{"compound": "Sn3As2", "space_group": "Pn-3m, No. 224", "system": "same cell size and shape as Zn3As2", "method": "LAK", "density of states within about 0.2 eV of the Fermi level [states/eV per atom]": 0.307}
{"compound": "RuNi", "space_group": "P4/mmm, No. 123", "system": "[100] axis strained uniaxially by -1.5%", "method": "BLYP", "density of states within about 0.2 eV of the Fermi level [states/eV per atom]": 1.327, "mean Fermi velocity [10⁵ m/s]": 3.809}
{"compound": "rutile niobium dioxide", "method": "DFT-PBEsol", "density of states within about 0.2 eV of the Fermi level [states/eV per atom]": 0.519}
{"compound": "Ag2CuPb", "space_group": "P-6m2, No. 187", "system": "pressure: 4 GPa", "method": "r2SCAN+rVV10", "density of states within about 0.2 eV of the Fermi level [states/eV per atom]": 0.323}
{"compound": "CoMo", "space_group": "R-3m, No. 166", "method": "DFT-PBE", "remark": "not the ground state", "density of states within about 0.2 eV of the Fermi level [states/eV per atom]": 1.178, "mean Fermi velocity [10⁵ m/s]": 4.356, "spin polarisation near the Fermi level [%]": -8.90, "largest spin moment on one atom [μB]": 0.675}
{"compound": "Zn2AsF", "space_group": "R3m, No. 160", "method": "PBE+D3", "density of states within about 0.2 eV of the Fermi level [states/eV per atom]": 0.041}
{"compound": "Pt3PdGeSi3", "space_group": "Pm, No. 6", "system": "(010) plane strained biaxially by -3%", "method": "DFT-PBE", "density of states within about 0.2 eV of the Fermi level [states/eV per atom]": 0.242, "energy relative to the unstrained cell [meV/atom]": 18.15, "mean in-plane stress, positive in tension [GPa]": -6.198}
{"compound": "Pb2RuNbO6", "space_group": "P4/mmm, No. 123", "system": "(001) plane strained biaxially by -1%", "method": "DFT-PBE", "density of states within about 0.2 eV of the Fermi level [states/eV per atom]": 0.267, "spin polarisation near the Fermi level [%]": -48.28, "largest spin moment on one atom [μB]": 0.835, "energy relative to the unstrained cell [meV/atom]": 3.360, "mean in-plane stress, positive in tension [GPa]": -3.819}
{"compound": "MnCoNi4Al4", "space_group": "P4mm, No. 99", "system": "(001) plane strained biaxially by +3%", "method": "DFT (LDA)", "density of states within about 0.2 eV of the Fermi level [states/eV per atom]": 0.554, "spin polarisation near the Fermi level [%]": -0.39, "largest spin moment on one atom [μB]": 3.132}
{"compound": "In2O2Te", "space_group": "I4/mmm", "system": "on the lattice of Bi2O2Te", "method": "revTPSS", "density of states within about 0.2 eV of the Fermi level [states/eV per atom]": 0.399}
{"compound": "vanadium nitride", "space_group": "P6_3/mmc, No. 194", "system": "(0001) plane strained biaxially by +0.5%", "method": "DFT-PBE", "density of states within about 0.2 eV of the Fermi level [states/eV per atom]": 0.402, "energy relative to the unstrained cell [meV/atom]": 0.862, "mean in-plane stress, positive in tension [GPa]": 3.396}
{"compound": "MoVS2Se2", "space_group": "P-6m2", "system": "+1.5% biaxial strain in the (0001) plane, other dimensions held", "method": "DFT (LDA)", "density of states within about 0.2 eV of the Fermi level [states/eV per atom]": 0.448, "spin polarisation near the Fermi level [%]": -41.77, "largest spin moment on one atom [μB]": 0.606}
{"compound": "Ta3As5", "space_group": "Pmmm, No. 47", "system": "pressure: 4 GPa", "method": "DFT (LDA)", "density of states within about 0.2 eV of the Fermi level [states/eV per atom]": 0.531}
{"compound": "CaY2CrO6", "space_group": "R-3, No. 148", "system": "pressure: 4 GPa", "method": "DFT (LDA)", "density of states within about 0.2 eV of the Fermi level [states/eV per atom]": 0.548, "spin polarisation near the Fermi level [%]": 100, "largest spin moment on one atom [μB]": 1.846}
{"compound": "HfVN2", "space_group": "P-6m2, No. 187", "method": "PW91", "density of states within about 0.2 eV of the Fermi level [states/eV per atom]": 0.441, "mean Fermi velocity [10⁵ m/s]": 3.274}
{"compound": "MgSnAs2", "space_group": "R3m, No. 160", "system": "[11-20] axis strained uniaxially by +0.75%", "method": "r2SCAN+D3(BJ)", "remark": "doubtful", "density of states within about 0.2 eV of the Fermi level [states/eV per atom]": 0.034}
{"compound": "TaMo3N4", "space_group": "R-3m, No. 166", "method": "DFT-PBEsol", "density of states within about 0.2 eV of the Fermi level [states/eV per atom]": 0.658}
{"compound": "ordered Zr0.25Ti0.75Si", "space_group": "Pm, No. 6", "system": "(001) plane strained biaxially by +1.2%", "method": "DFT-PBEsol", "density of states within about 0.2 eV of the Fermi level [states/eV per atom]": 0.307, "energy relative to the unstrained cell [meV/atom]": 3.647, "mean in-plane stress, positive in tension [GPa]": 3.340}
{"compound": "TiWC", "space_group": "P3m1, No. 156", "system": "(10-10) plane strained biaxially by +2%", "method": "DFT-PBEsol", "remark": "doubtful", "density of states within about 0.2 eV of the Fermi level [states/eV per atom]": 0.319}
{"compound": "Nb2CN", "space_group": "P4/mmm, No. 123", "system": "[100] axis strained uniaxially by +1.5%", "method": "DFT-r2SCAN", "density of states within about 0.2 eV of the Fermi level [states/eV per atom]": 0.437, "mean Fermi velocity [10⁵ m/s]": 7.947, "energy relative to the unstrained cell [meV/atom]": 3.304, "uniaxial stress, positive in tension [GPa]": 6.418}
{"compound": "rock salt europium(II) sulfide", "system": "[111] axis strained uniaxially by +0.8%", "method": "DFT-PBEsol", "remark": "doubtful", "density of states within about 0.2 eV of the Fermi level [states/eV per atom]": 0.706, "spin polarisation near the Fermi level [%]": 82.42}
{"compound": "Li3Cu2Zn3", "space_group": "P4mm, No. 99", "method": "DFT-PBE", "density of states within about 0.2 eV of the Fermi level [states/eV per atom]": 0.306}
{"compound": "Ni3Sn2Sb2", "space_group": "C2/m", "system": "on the lattice of Ni3Sn2Bi2", "method": "DFT-PBEsol", "density of states within about 0.2 eV of the Fermi level [states/eV per atom]": 0.469}
{"compound": "ordered Sn0.4Si0.6", "space_group": "R3m, No. 160", "system": "same cell size and shape as Ge2Si3", "method": "DFT-PBE", "density of states within about 0.2 eV of the Fermi level [states/eV per atom]": 0.084}